First-principles data

r²SCAN+rVV10 gives t-HfO2:Sr (P42/nmc) with 9.38% Sr on the cation sublattice and 4.69% charge-compensating V_O on the O sublattice (unstressed, disorder represented by a single Hf29Sr3O61 quasirandom cell) (remark: the tetragonal cell is distorted, and is tetragonal only on average) an effective coordination number of strontium of 6.9, a mean interatomic distance from Sr to its bonded neighbors of 2.450 Å, an effective coordination number of hafnium of 6.6, a mean interatomic distance from Hf to its bonded neighbors of 2.133 Å, an effective coordination number of oxygen of 3.4 and a mean interatomic distance from O to its bonded neighbors of 2.146 Å.